Calculated properties

[r2SCAN meta-GGA] CoPdNi2Ge2Si2 in Pmm2, 2 + 2 superlattice: calculated density = 7.877 g/cm^3, mean nearest-neighbour (NN) spacing = 2.359 Å, lattice parameter a = 3.285 Å, cell parameter along the b axis = 12.88 Å, lattice constant c = 4.827 Å, mean bond length at the Co site for 12-fold coordination = 2.635 Å
[PBE+D3(BJ)] Se2 Sn1 Zn1, ultrathin sheet, bilayer, parallel stacking, Se over Zn: computed energy band gap = 0.63 eV
[DFT (PBE)] anatase HfO2 in I41/amd, no. 141: calculated density = 8.238 g/cm^3, mean nearest-neighbour (NN) spacing = 2.066 Å, lattice parameter a = 4.005 Å, mean bond length at the Hf site for 6-fold coordination = 2.090 Å; vs experiment: HfO2 (phase not stated): density = 10.108 g/cm³ (X-ray diffraction)
[PBE+D3(BJ)] Cd1 I2, ultrathin sheet, bilayer, parallel stacking, I over Cd: interlayer binding energy Eb of the two sheets = 0.210 J/m²
[PET-OMat-S (machine-learned potential)] L10 AgPd in P4/mmm, no. 123, superlattice with 1/1 periodicity: average volume per atom = 16.5 A^3/atom
[DFT (PBE)] GeSiO4 in Pmn21 (remark: doubtful: it includes the strain energy of another functional's geometry): formation energy per atom = -2.03 eV atom⁻¹
[HSE06 hybrid DFT] Se2 W1, ultrathin sheet, 2L, parallel orientation, Se eclipsing Se (remark: doubtful: the step to a band edge, which was taken from another method's bands, may not hold here): computed energy band gap = 2.07 eV
[EAM (force field)] trigonal Co1 Cu1 Ni2 in P3m1, no. 156: c44 = 52.48 GPa, Hill-averaged Poisson ratio = 0.302, longitudinal sound speed in the polycrystalline material = 5.211 km/s, transverse sound velocity vt of the polycrystalline aggregate = 2.775 km/s, elastic Debye temperature θD = 411.9 K
[MS2] trigonal ordered Mg0.5Zn0.5Te in P3m1, no. 156 (remark: doubtful: it includes the strain energy of another functional's geometry): formation energy per atom = -0.65 eV atom⁻¹
[DFT (PBEsol)] orthorhombic Nb1 Re1 W1 in Cmme, no. 67, superlattice with 2/2 periodicity: average volume per atom = 15.8 A^3/atom
[DFT (PBEsol)] tetragonal Co1 Ni1 Si4 in P4/mmm, no. 123: formation energy per atom = -0.55 eV atom⁻¹
[DFT (PBEsol)] trigonal ordered Ta0.5Nb0.5N in P-3m1, no. 164: average volume per atom = 10.4 A^3/atom
[DFT-LDA] tetragonal ordered BaTe0.5Se0.5 in P4/mmm, no. 123, superlattice with 3/3 periodicity (remark: doubtful): electron effective mass m* = 0.36 mₑ
[DFT (PBE)] orthorhombic Ge1 Si1 Sn1 in Pmna, no. 53, superlattice with 2/2 periodicity: average volume per atom = 26.2 A^3/atom
[DFT-LDA] monoclinic Ag1 Cu1 Pd1 Sn1 in Pm, no. 6, superlattice with 1/1 periodicity: electronic density of states near the Fermi level (within about 0.4 eV) = 0.353 states/eV per atom
[MACE-MPA-0+D3(BJ) (machine-learned potential)] orthorhombic ordered Sn0.5Si0.5O2 in Pmn21, no. 31: formation energy per atom = -2.28 eV atom⁻¹
[DFT (PBEsol)] orthorhombic Ge4 Nb1 Si4 V1 W2 in Pmma, no. 51, superlattice with 2/2 periodicity: electronic density of states near the Fermi level (within about 0.4 eV) = 0.312 states/eV per atom
[DFT (PBE)] monoclinic ordered Cd0.75Zn0.25S0.5Te0.5 in Pm, no. 6: calculated density = 5.112 g/cm^3, mean nearest-neighbour (NN) spacing = 2.547 Å, lattice parameter a = 7.533 Å, cell parameter along the b axis = 4.361 Å, lattice constant c = 7.580 Å, lattice angle β of the conventional cell = 109.7 deg
[PBE+D3(BJ)] trigonal S1 Se1 Te2 V1 W1 in P3m1, no. 156, superlattice with 1/1 periodicity: calculated density = 7.988 g/cm^3, mean nearest-neighbour (NN) spacing = 2.531 Å, lattice parameter a = 3.357 Å, lattice constant c = 12.80 Å, mean bond length at the S site for 3-fold coordination = 2.429 Å, mean bond length at the Se site for 3-fold coordination = 2.462 Å
[rev-vdW-DF2] BN, sheet, two layers, turned 180°, N over B: interlayer binding energy Eb of the two sheets = 0.321 J/m²
[DFT (PBE)] Te2 Zr1, ultrathin sheet, 2L, parallel orientation, Te eclipsing Te: vacuum work function = 4.78 eV
[r2SCAN meta-GGA] orthorhombic As1 Cd1 La1 Li1 Sb1 in Pmmm, no. 47, superlattice with 2/2 periodicity: mean bond length at the Sb site for 5-fold coordination = 2.886 Å
[r2SCAN meta-GGA] rhombohedral Ag1 Nb1 O3 in R-3c, no. 167: calculated density = 6.815 g/cm^3, mean nearest-neighbour (NN) spacing = 2.078 Å, lattice parameter a = 5.516 Å, lattice constant c = 13.80 Å, mean bond length at the Nb site for 6-fold coordination = 1.993 Å; vs experiment: Ag1 Nb1 O3 (phase not stated): density = 6.8 g/cm³ (theoretical (X-ray) density)
[DFT (PBEsol)] tetragonal F4 Mg1 Sr1 in P4/mmm, no. 123: formation energy per atom = -3.58 eV atom⁻¹